At the r²SCAN level, Cr interstitial migration in wurtzite aluminum nitride (neutral) (remark: only the highest hops were relaxed with spin polarisation; At the saddle of hop 1, ⟨S²⟩ is above 1, so a quintet or higher spin is mixed in too; At the saddle of hop 1 the triplet is lower still, by 0.20 eV, so the defect may change its spin there; Yamaguchi's spin projection, with the triplet's ⟨S²⟩ of 2.65, would put the pure singlet at the saddle of hop 1 at roughly 2.3 eV; If the spin changes on the way, to 4 unpaired electrons, the barrier in r2SCAN could be as low as 1.31 eV; If the spin changes on the way, to 2 unpaired electrons, the barrier in r2SCAN in the smaller cell could be as low as 1.58 eV) shows a migration energy barrier E_mig (for transport at least along [0 1 0]) of 1.97 eV.

At the HSE06 level, In interstitial migration in rutile titanium dioxide (+3 charge state) (remark: In r2SCAN a form with the displaced host atom further from the guest, or the host further rearranged, lies up to 0.5 eV below the lowest compact form; The two barriers count from different forms, which explains most of their difference) shows a three-dimensional migration energy of 1.65 eV.

According to r²SCAN, S migration by the vacancy mechanism in HfSiO4 (space group I41/amd) (zircon-type, on O's site, paired with a vacancy of O, charge 0) (remark: only the highest hops were relaxed with spin polarisation) has a migration energy barrier E_mig (for transport at least along [0 0 1]) of 4.05 eV.